According to r²SCAN, substitutional Pd (PdSi) in diamond cubic elemental silicon (neutral) (remark: rough, as its electronic state depends on the k-points) has a displacement of Pd from the lattice site of 0.21 Å. According to LDA, anatase-phase TiO$_{2}$ ((101) film at -1% biaxial strain, space group C2/m) (remark: not checked against measurements) has a strain energy relative to the stress-free cell of 6.1 meV per formula unit and a mean in-plane stress (positive if tensile) of -3.0 GPa. According to ωB97X-D3(BJ), gaseous Ru(CO)3(NMe3) (name: tricarbonyl(trimethylamine)ruthenium) has a Hirshfeld charge on the Ru atom of 0.14 e, a least positive Hirshfeld charge on one carbonyl ligand of -0.14 e, a most positive Hirshfeld charge on one carbonyl ligand of -0.10 e and a Hirshfeld charge on the trimethylamine ligand of 0.24 e. According to r²SCAN+rVV10, the reaction N-H* + Mo(NtBu)2(NMe2)2 → N-Mo(NtBu)2(NMe2)* + HNMe2 (Mo(NtBu)2(NMe2)2 = bis(tert-butylimido)bis(dimethylamido)molybdenum) at a full inhibitor layer of acetic acid (bound by AcOH + NH2* → C2H3O2* + NH3; 4.3 per nm²) on non-crystalline Si$_{3}$N$_{4}$ with 4.3 surface NH$_{2}$ and 4.3 surface NH per square nanometer (1.16 nm² cell) (remark: an unconfirmed saddle; one patch of a glass that a learned potential made; the slab has a lower form) has a Bader charge of the reacting H atom at the transition state of 0.45 e and a Bader charge of the reacting Mo atom at the transition state of 2.23 e. At the HSE06 ΔSCF on r²SCAN geometries level, an O atom (neighbours In at 2.01 Å (which has 5 O), In at 2.09 Å (6 O), In at 2.11 Å (6 O)) in amorphous InGaZnO4 of low density (4.75 g/cm³) (defect-free, quenched sample 6) (remark: not checked against measurements; a learned potential made the glass) shows a core-level O 1s binding-energy shift (relative to its element's mean in the defect-free film) of -0.11 eV. At the r²SCAN+rVV10 level, polar orthorhombic (Pca21) Hf0.5Zr0.5O2 with Gd on 12.5% of the cation sites and compensating vacancies on 3.12% of the O sites ((111) film at -2% biaxial strain, one quasi-random Hf14Zr14Gd4O62 cell) shows a volume per cation site of 33.80 Å³, a mean polar displacement of the anions from their fluorite sites of 0.238 Å and a mean in-plane stress (positive if tensile) of -6.0 GPa. At the r²SCAN level, the oxygen vacancy near the interface of nitridation-treated SiO$_{2}$ on the polar surfaces of 4H-SiC (5.5 Å into the amorphous SiO2 from interface 1, the Si face, (0001), of 4H-SiC against nitrided SiO2, at a site bonded to 2 Si) (remark: one site in one model; not converged with the cell's size; the same calculation in HSE06 missed its lab check) shows an effective correlation energy U (charge +1) of -1.45 eV. According to r²SCAN+rVV10, tetragonal P42/nmc ZrO$_{2}$ (clamped to the polar phase's (101) plane at 0% biaxial strain, in its own lowest orientation) has a volume per cation site of 33.56 Å³ and a mean in-plane stress (positive if tensile) of -0.5 GPa. At the transition-state theory on r²SCAN+rVV10 level, the reaction Si-C + H2O → Si-OH + H-C of one molecule with one Si-C bond in H-free amorphous silicon oxycarbide with 9 at.% C (Si$_{42}$C$_{10}$O$_{64}$ model) (at one 1.89 Å bond picked as typical, with the attacked Si bonded to 3 O and 1 C, and the leaving C to 4 Si at angles of 107°, 114° and 117° to the bond) (remark: not checked against measurements; the glass is a bond-switching model; no tunnelling or back reaction) shows a log10 of the prefactor in s⁻¹ (including the zero-point term, 900 °C) of 12.8. According to r²SCAN, C interstitial segregant at the (112)[1$\bar{1}$0] symmetrical tilt grain boundary in CuAl$_{2}$ (θ phase) (one solute atom per 0.83 nm²) (remark: not checked against measurements; the fracture surfaces are metastable) has a Rice-Wang change in the work of separation per solute atom (negative if embrittling) (solute at its most stable site on either fracture surface) of -0.02 eV, a change in the work of separation per area (solute at its most stable site on either fracture surface) of 0.00 J/m² and a free-surface segregation energy from an interstitial site in bulk CuAl2 (negative if bound) (solute at its most stable site on either fracture surface) of -0.31 eV. At the one-shot HSE06 on r²SCAN+rVV10 orbitals and geometries level, an isolated slab with 6 metal-atom layers built from bulk P21/c Hf$_{0.5}$Zr$_{0.5}$O$_{2}$ in the (100) orientation (Hf and Zr in alternate planes, 2×1 cell, bare) (remark: not checked against measurements; the k-mesh can miss a band edge) shows an ionisation energy (mean of both faces) of 8.27 eV, an electron affinity (mean of both faces) of 3.10 eV and a calculated band gap (counting any surface states) of 5.17 eV. At the ωB97X-D3(BJ) level, gaseous CoCl(CO)2⁺ (quartet, cation of: dicarbonylchlorocobalt) shows a Co-Cl distance of 2.071 Å, a Co-C distance (center to ligand) of 2.084 Å, a C-Co-C angle of 116 degrees and a C-Co-Cl angle of 117 degrees.